First-principles data

Crystal & Space group & System & Theory & Remark & Result \\
\hline
cobalt aluminide & #221 & isolated [110] nanowire with a diameter of 0.66 nm, made, 12-atom Al$_6$Co$_6$ repeat unit & DFT-PBEsol & this method missed its lab check on elements' work functions & work function 4.36 eV \\
amorphous InGaZnO$_4$ surface with an OH density of 6.9 nm⁻² & - & reaction Ru(tmm)(CO)3 → Ru(tmm)(CO)2* + CO (Ru(tmm)(CO)3 = tricarbonyl(trimethylenemethane)ruthenium), 1.16 nm² surface unit cell, gas-phase pressure of 10 Pa & transition-state theory on ωB97M-V//r2SCAN+rVV10 & r2SCAN+rVV10 missed its lab check on sticking probabilities; one patch of a glass that a learned potential made; the slab has a lower form; with estimated vibrations & Arrhenius parameter E$_a$ for the rate constant from the adsorbed state at 250 °C 1.37 eV; log10 of the rate constant from the adsorbed state in s⁻¹ at 250 °C -0.5; log10 of the rate constant of the reverse reaction in s⁻¹ at 250 °C 7.8; log10 γ (γ = reaction probability per collision) at 250 °C -11.0 \\